DFT results

| crystal | space group | system | method | result |
|---|---|---|---|---|
| CsPtSi | P4/nmm | - | PBE | crystal density 5.21 g/cm3; cohesion energy 4.04 eV atom⁻¹; DOS(EF) 0.60 per eV per atom |
| Sc2W3N6 | P63/mcm | - | r2SCAN | heat of formation -1.31 eV atom⁻¹ |
| KTh2PaAs4 | R-3m | - | r2SCAN | heat of formation -1.27 eV atom⁻¹ |
| OV (q = 0) in 3C-SiC with strain components (+0.8%, −1.2%, 0%) | - | - | ΔSCF r2SCAN with transition dipole from the orbitals | excited-state radiative lifetime 27.7 ns |
| LiBC | P63/mmc | - | HSE06 | calculated electronic band gap 1.60 eV |
| ZnBeO2 | Pna21 | (1 0 0)-oriented surface | r2SCAN+rVV10 | E_vac − E_VBM (semilocal DFT) 6.70 eV; χ (semilocal DFT) 3.18 eV |
| CuSb2Se4 | P3m1 | - | PBE | heat of formation -0.19 eV atom⁻¹ |
| ScCuSn | F-43m | - | B3LYP | cell volume per atom 20.6 Å^3/atom |